Task: estimate the r2SCAN+rVV10 result for alpha-Cs2CdI4 in P21/m.
Answer: Cs 5p PDOS per atom integrated over occupied states 6.0, Cs 5p-band center vs. VBM (occupied states) -7.42 eV, Cd 4d PDOS per atom integrated over occupied states 10, Cd 4d-band center vs. VBM (occupied states) -7.71 eV, I 5p PDOS per atom integrated over occupied states 5.6 and I 5p-band center vs. VBM (occupied states) -1.14 eV

Task: estimate the DFT (r2SCAN) result for Ti₂SnN in R3m.
Answer: absorption cross section per unit volume of a small sphere in water from 400 to 700 nm 14 μm²/μm³ and absorption cross section per unit volume of a small sphere in water from 700 to 1350 nm 6.4 μm²/μm³

Q: What does DFT (r2SCAN) give for Ac₂ScGaO₆ in Fm3̄m?
A: The energy separation ΔE to the next valence band is 0.00 eV.

Q: What does r2SCAN+SOC give for KAgSO₄ in P31c?
A: The hole-band spin splitting is 3 meV, the linear spin-splitting coefficient for holes is 0.05 eV Å and the spin-orbit-induced spin splitting in the conduction band is 0.00 meV.